DFT results

We ran LAK on C2GeSi2 (space group R3m, rhombohedral) (remark: doubtful: it includes the strain energy of another functional's geometry) and found that its E_f is 0.27 eV/atom.